Computed values

Co3Ir (Pm-3m) by r2SCAN meta-GGA => interband ε2 (0.5 eV) 54, interband ε2 (0.75 eV) 31, interband ε2 (1 eV) 29, interband ε2 (1.25 eV) 37, interband ε2 (1.5 eV) 38, interband ε2 (2 eV) 28
MgNiGe3 (Cmmm) by r2SCAN meta-GGA => interband ε2 (0.5 eV) 48, interband ε2 (0.75 eV) 44, interband ε2 (1 eV) 30, interband ε2 (1.25 eV) 24, interband ε2 (1.5 eV) 23, interband ε2 (2 eV) 21
Mn3AlC2 (P63/mmc) by r2SCAN meta-GGA => interband ε2 (0.5 eV) 48, interband ε2 (0.75 eV) 25, interband ε2 (1 eV) 19, interband ε2 (1.25 eV) 17, interband ε2 (1.5 eV) 21, interband ε2 (2 eV) 22
Y2Cu3 (Cmcm) by r2SCAN meta-GGA => interband ε2 (0.5 eV) 104, interband ε2 (0.75 eV) 70, interband ε2 (1 eV) 51, interband ε2 (1.25 eV) 32, interband ε2 (1.5 eV) 18, interband ε2 (2 eV) 8.6
Mg2Cu5Ga4 (Fmmm) by r2SCAN meta-GGA => interband ε2 (3 eV) 12, interband ε2 (5 eV) 5.3
Ca3LaAl8 (P3m1) by r2SCAN meta-GGA => interband ε2 (3 eV) 14, interband ε2 (5 eV) 5.5
MgIr2Zn6 (R-3m) by r2SCAN meta-GGA => interband ε2 (3 eV) 15, interband ε2 (5 eV) 13
YCu11Al (C2/m) by r2SCAN meta-GGA => interband ε2 (3 eV) 10, interband ε2 (5 eV) 4.9
Mg2Rh3Ga (P-3m1) by r2SCAN meta-GGA => interband ε2 (3 eV) 10, interband ε2 (5 eV) 5.4
CaYMg2 (P4/mmm) by r2SCAN meta-GGA => interband ε2 (3 eV) 11, interband ε2 (5 eV) 3.3
Gd2Cu2Tl (Cmmm) by r2SCAN meta-GGA => interband ε2 (3 eV) 11, interband ε2 (5 eV) 5.8
Sc2Ir2Zn (C2/c) by r2SCAN meta-GGA => interband ε2 (0.5 eV) 51, interband ε2 (0.75 eV) 38, interband ε2 (1 eV) 30, interband ε2 (1.25 eV) 25, interband ε2 (1.5 eV) 24, interband ε2 (2 eV) 21
TiCu7Al5 (Imm2) by r2SCAN meta-GGA => interband ε2 (3 eV) 17, interband ε2 (5 eV) 7.9
DyNiP (P63/mmc) by r2SCAN meta-GGA => interband ε2 (3 eV) 5.8, interband ε2 (5 eV) 8.7
Sc2Pt4GaSi (Amm2) by r2SCAN meta-GGA => interband ε2 (3 eV) 15, interband ε2 (5 eV) 10
LaRhIn (P-62m) by r2SCAN meta-GGA => interband ε2 (0.5 eV) 93, interband ε2 (0.75 eV) 52, interband ε2 (1 eV) 27, interband ε2 (1.25 eV) 24, interband ε2 (1.5 eV) 19, interband ε2 (2 eV) 20